First-principles data

formula & space group & case & method & result & experiment \\
\hline
Al$_4$Te$_3$SeAt$_4$ & No. 1 & at 2 gigapascals & PET-MAD-S 1.6+D3(BJ) (machine-learned potential) & volume 32 Å³/atom & - \\
MgCd$_2$Zn$_2$Te$_5$ & No. 160 & - & GW (G0W0 from r2SCAN) & calculated band gap 1.9 eV & - \\
perovskite Ti$_3$AlC & - & - & r2SCAN & lattice constant a 4.170 Å; density 4.180 g/cm³; mean distance to the nearest neighbour 2.258 Å & a = 4.16 Å (perovskite) \\
Hf2TiTe6 & P-3m1 & - & HSE06+D3(BJ) & density of states within about 0.2 eV of the Fermi level 0.245 states/eV per atom & - \\
Cu$_2$HfAs$_2$ & No. 164 & - & MACE-MPA-0 (machine-learned potential) & elastic constant C44 15.09 GPa; Poisson's ratio (Hill average) 0.371; longitudinal speed of sound in a polycrystal 4.061 km/s; transverse speed of sound in a polycrystal 1.838 km/s; elastic Debye temperature 238.9 K & - \\
La$_2$PtAu & No. 160 & - & PBEsol & bulk modulus 71 GPa & - \\
Sr2IrH5 & I4mm & +1.2% uniaxial strain along [001] & evGW@r2SCAN & calculated smallest direct gap 1.869 eV & - \\
CaPd$_2$GeAs & No. 42 & - & PBEsol & density of states within about 0.4 eV of the Fermi level 0.465 states/eV per atom; highest zone-centre vibration of the computed cell 240.4 cm⁻¹ & - \\